Calculated properties

| Compound | Symmetry | System | Method | Result | experiment |
|---|---|---|---|---|---|
| Cu₂₁OTe₁₆ | Pm | - | r2SCAN | spectral width of the hyperbolic region 0.00 eV; CIELAB chroma 8; CIE 1976 lightness (L*) 57; a* 1; color coordinate b* -8; lowest plasma energy ħω_p over all polarisations 1.31 eV | - |
| BaSrO₂ | R-3m | temperature: 600, bands: hse06, doping: 21 | Boltzmann transport at a constant relaxation time (r2SCAN's bands fitted to HSE06's, with spin-orbit coupling) | n-type Seebeck coefficient S (CRTA, n = 10²¹ cm⁻³, T = 600 K) -71 uV/K; electron conductivity effective mass at n = 10²¹ cm⁻³ and 600 K 0.55 m₀; Nv*K* (n-type, n = 10²¹ cm⁻³, T = 600 K) 3.3; maximum n-type power factor at 600 K (τ = 10 fs) 30.0 μW/(cm K²); n-type PF_max (best axis, 600 K, τ = 10 fs) 31.3 μW/(cm K²); ratio of the maximum n-type power factor along the best axis to the worst-axis power factor at the same carrier concentration and 600 K 1.1 | - |
| Y₄Rh₃ | R-3m | spin-orbit: if heavy | phonons alone in r2SCAN, at 300 K | intrinsic (phonon-limited) resistivity ρe-ph at room temperature (r²SCAN plus SOC correction, if any) 22.56 μΩ·cm; electron λ_mfp (300 K, r2SCAN, any SOC correction applied) 8.7 nm | - |
| Ni₄TaNb₄Sb₃O₂₄ | P-1 | - | r2SCAN+U | rigidity modulus 92 GPa; Young's modulus E 239 GPa | - |
| ZnInGa2 | P42/mnm | - | r2SCAN | net magnetization 0.0 Bohr magnetons per atom | - |
| GeO₂ | C2/m | (100) facet | r2SCAN | surface energy 0.9 J m⁻² | - |
| Ag2SiTe2Se | Cmc21 | (010) surface | r2SCAN | surface energy 0.2 J m⁻² | - |
| NaCl-type ScBi | - | - | r2SCAN | bulk elastic modulus 64 GPa | - |
| rhombohedral Bi2Te3 | R-3m | - | rev-vdW-DF2 | calculated energy gap 0.3 eV | band gap = 0.13 eV (tetradymite-type, 300 K) |
| Lu₂MoO₆ | P321 | - | r2SCAN | cell volume per atom 13 Å³/atom | - |
| Pb₄MgTeSe₄ | I4/m | - | r2SCAN+rVV10 | ρ 7.56 g cm⁻³; E_hull (compound itself excluded from the hull) 55 meV/atom; atomization energy per atom 3.48 eV atom⁻¹ | - |
| Fe₂Co | I4/mmm | (105) facet | r2SCAN | surface energy 2.8 J m⁻² | - |
| Li₂In₃Si₂As | Imm2 | - | r2SCAN | enthalpy of formation -0.2 eV atom⁻¹ | - |
| D03 FeCo₃ | - | - | r2SCAN | calculated energy gap 0.0 eV | - |
| LaCdGaTiO₆ | Pc | - | r2SCANh | calculated minimum direct energy gap 4.57 eV; calculated band-gap energy (incl. SOC) 4.51 eV; ρ 6.80 g cm⁻³; E_hull (compound itself excluded from the hull) 33 meV/atom | - |
| Ca7Sn2Bi2 | R-3m | temperature: 900, bands: hse06, carriers: holes, doping: 19 | AMSET without the carriers' screening of phonons (r2SCAN's bands fitted to HSE06's, with spin-orbit coupling) | hole mobility at 900 K (AMSET) 2 cm2/V·s; second-best-axis μp at 900 K computed with AMSET 2 cm2/V·s; Fröhlich scattering fraction for holes in the impurity-free crystal at 900 K 87 %; hole POP scattering rate at 900 K (undoped crystal) 358.3 per ps; hole mobility at p = 10¹⁹ cm⁻³ and 900 K (AMSET) 2 cm2/V·s; electrical conductivity σ computed with AMSET for 10¹⁹ cm⁻³ hole doping at 900 K 3 S/cm | - |
| ZnGaGeN3 | C2221 | temperature: 300 | r2SCAN | lattice thermal conductivity along the most conductive direction at room temperature (BTE, r2SCAN) 76.59 W/m-K; isotope-pure κph at room temperature, averaged over directions (BTE, r2SCAN) 79.24 W/m-K; four-phonon (4ph) share of scattering among the phonons responsible for heat transport at room temperature from the Peierls–Boltzmann equation in r2SCAN 3.3 %; r2SCAN BTE mean free path Λ50 at 50% thermal conductivity accumulation at room temperature 364.5 nm; lattice thermal conductivity along the a axis at room temperature from the Boltzmann transport equation with r2SCAN 72.14 W/m-K; κL along b at room temperature (r2SCAN, phonon BTE) 66.98 W/m-K | - |
| RhVO4 | P21 | no spin | r2SCAN+U | enthalpy of formation -1.7 eV atom⁻¹ | - |
| Sn₅Bi₆ | R-3m | - | r2SCAN | cell volume per atom 32 Å³/atom | - |
| LiZn₂InTe₄ | I-4 | - | HSE06 | net magnetization 0.0 Bohr magnetons per atom | - |
| Mo₄TcSi₃ | I4/mcm | - | r2SCAN | net magnetization 0.0 Bohr magnetons per atom | - |
| CaAl₂TiN₄ | R-3m | - | HSE06 | net magnetization 0.0 Bohr magnetons per atom | - |
| W₂MoO₇F₂ | C2 | - | r2SCAN | enthalpy of formation -2.4 eV atom⁻¹ | - |
| IrSi₂ | Fm-3m | - | r2SCAN | rms electron velocity at the Fermi level 8.88 10⁵ m/s; plasma frequency ωp along a 6.54 eV; plasma frequency ωp along b 6.54 eV; plasma frequency along the c axis 6.54 eV | - |